DFT results

HSE06 gives Al₂CuAgO₄(101̄0) (P6̄m2, no. 187) (AgO₂-terminated, with 2 Al beneath, from the bulk band edges) an electron affinity χ of 3.2 eV.

HSE06 predicts that MoV₂HfO₆(112̄0) (R3, no. 146) (O-terminated, with O, O and HfV₂Mo beneath, from the bulk band edges) has an electron affinity χ of 3.1 eV.

HSE06 gives GaCsTe₂(1 1 1̄) (C2/c, no. 15) (Cs-terminated, with Te and Cs₂Te₂ beneath, from the bulk band edges) an electron affinity χ of 2.6 eV.

r²SCAN gives MnSr₂Te₂F₂(2 0 1) (P4̄m2, no. 115) (Sr-terminated, with a half layer of F and Te beneath, from the bulk band edges) an electron affinity χ of 0.9 eV.

r²SCAN predicts that Al₂Cu₂TeSe₃(0 0 1) (C2, no. 5) (Se-terminated, with Al beneath, from the bulk band edges) has an electron affinity χ of 4.0 eV.

HSE06 gives Zn₂La₂SbAsO₂(0 0 1) (P4mm, no. 99) (terminated by a half layer of Sb, with 2 Zn beneath, from the bulk band edges) an electron affinity χ of 4.4 eV.

HSE06 predicts that Hf₃SiO₈(1 1 1) (P4̄3m, no. 215) (O-terminated, with 3 O and Hf₃Si beneath, from the bulk band edges) has an electron affinity χ of 1.9 eV.

r²SCAN gives Ni₄Ti₃Sb₄(1 0 1) (I4̄2m, no. 121) (Ni-terminated, with TiSb and Ni beneath, from the bulk band edges) an electron affinity χ of 3.8 eV.

r²SCAN+U gives Ce₂NCl₃(0 1 1) (Ibam, no. 72) (Ce-terminated, with Cl beneath, from the bulk band edges) an electron affinity χ of 1.7 eV.

r²SCAN+rVV10 predicts that the (10-3) surface of C9H4FeN2O4 (P21/c) (ending in O (out of ON) over H, C (out of FeC2ON), half a plane of C4O2H2, FeCON (out of FeC2ON), C2OH, ON, C6H2, N (out of ON) and C2OH, from the bulk band edges) has an electron affinity χ of 3.7 eV.

HSE06 predicts that the (010) surface of SrSeO3 (Pnma) (ending in O over SrSeO, from the bulk band edges) has an electron affinity χ of 2.0 eV.

r²SCAN+U gives V₃O₅(0 0 1) (P2/c, no. 13) (terminated by a half layer of O, with 2 O, 2 V, 2 O, 2 V, 2 O, 2 V, 2 O, 2 O, 2 O, 2 V and 2 O beneath, from the bulk band edges) an electron affinity χ of 4.5 eV.

HSE06 gives ordered GeTe₀.₈₇₅Se₀.₁₂₅(112̄0) (R3m, no. 160) (Ge₄Te₃Se-terminated, with Ge beneath, from the bulk band edges) an electron affinity χ of 4.1 eV.

HSE06 predicts that the (110) surface of La2NiO3F2 (Cccm) (ending in F over Ni, from the bulk band edges) has an electron affinity χ of 1.4 eV.

HSE06 predicts that YOF(1 1 1) (P2₁/c, no. 14) (F-terminated, with O beneath, from the bulk band edges) has an electron affinity χ of 0.7 eV.

HSE06 gives V₂Ga₂O₇(1 0 1̄) (C2/c, no. 15) (terminated by 2 O, with V (out of GaV), Ga (out of GaV) and O beneath, from the bulk band edges) an electron affinity χ of 4.9 eV.

r²SCAN predicts that the (101) surface of Ba3Lu2O6 (I4/mmm) (ending in LuO over O, from the bulk band edges) has an electron affinity χ of 1.3 eV.

r²SCAN+U gives Fe₂MgO₄(1 3 0) (Cmcm, no. 63) (O-terminated, with Mg beneath, from the bulk band edges) an electron affinity χ of 3.6 eV.

r²SCAN+U predicts that the (01-12) surface of rhombohedral FeF3 (R-3c) (ending in half a plane of F over F and Fe, from the bulk band edges) has an electron affinity χ of 6.7 eV.

r²SCAN+U gives CoNa₄O₄(1 0 1) (P1̄, no. 2) (Na-terminated, with NaO beneath, from the bulk band edges) an electron affinity χ of 2.1 eV.

HSE06 gives InPt₂Hf₂Sb(1 1 2) (I4̄2d, no. 122) (InSb-terminated, with 2 Pt beneath, from the bulk band edges) an electron affinity χ of 3.6 eV.

r²SCAN+rVV10 gives the (0001) surface of 1T-HfSe2 (P-3m1) (ending in Se over Hf, from the bulk band edges) an electron affinity χ of 5.1 eV.

r²SCAN predicts that Hg₂AgBS₄(0 1 0) (Pmn2₁, no. 31) (terminated by 2 S, with 2 Hg beneath, from the bulk band edges) has an electron affinity χ of 5.0 eV.

r²SCAN gives RuCa₄O₆(011̄2) (R3̄c, no. 167) (terminated by a half layer of Ca, with O beneath, from the bulk band edges) (remark: The ionisation energy lies outside the usual range, so it may be wrong) an electron affinity χ of 0.8 eV.